Computed values

| Crystal | Symmetry | Case | Method | Remark | Result | measured |
|---|---|---|---|---|---|---|
| cinnabar-type CdTe | - | - | DFT (r2SCAN) | - | shear modulus (Hill average) 18.23 GPa; Young's modulus (Hill average) 48.22 GPa; elastic constant C11 65.46 GPa; elastic constant C12 29.28 GPa; elastic constant C13 36.35 GPa; elastic constant C33 74.87 GPa | CdTe (F-43m): shear modulus = 14.2 GPa; CdTe (zincblende, F-43m): Young's modulus = 37 GPa |
| orthorhombic ordered Sn0.5Ge0.5O2 | Cmmm | at 5 GPa | DFT (PBE) | without LO-TO splitting | highest zone-center phonon frequency 788 cm⁻¹ | - |
| Tm4MgHgS8 | F-43m | - | DFT-LDA | doubtful | density of states within about 0.4 eV of the Fermi level 2.085 states/eV per atom; spin polarisation near the Fermi level -90.71 % | - |
| stannite CdCu2GeSe4 | - | -0.75% biaxial strain in the (110) plane | DFT (PBEsol) | - | energy relative to the unstrained cell 0.921 meV/atom; mean in-plane stress, positive in tension -0.819 GPa | - |
| monoclinic ordered Sn0.0625Si0.25Ge0.6875 | Pm | -1% biaxial strain in the (010) plane | DFT (PBE) | - | volume 23 Å³ per atom | - |
| GaSe | - | sheet, +1% biaxial strain in its plane | MACE-MPA-0 (machine-learned potential) | without LO-TO splitting | highest zone-center phonon frequency 277 cm⁻¹ | - |
| rhombohedral Sb | R-3m | +1.5% uniaxial strain along [11-20], other dimensions held | DFT-LDA | doubtful | density of states within about 0.2 eV of the Fermi level 0.061 states/eV per atom | - |
| monoclinic Ti2MoSe6 | C2/m | - | rVV10 | - | formation energy -0.8 eV per atom | - |
| orthorhombic MnCaCsF6 | Imma | - | PBE+U | - | formation energy -3.4 eV per atom | - |
| orthorhombic GaBAsSb | Immm | - | PW91 | - | theoretical band gap 0.0 eV | - |
| triclinic Sn3ZrHf2N8 | P1 | - | HSE06@PBE | - | theoretical band gap 2.2 eV | - |
| cubic TiSrO3 | Pm-3m | +1.6% biaxial strain in the (001) plane | GLLB-SC | - | theoretical band gap 3.9 eV | unstrained TiSrO3 (perovskite, Pm-3m): band gap = 3.25 eV (indirect) |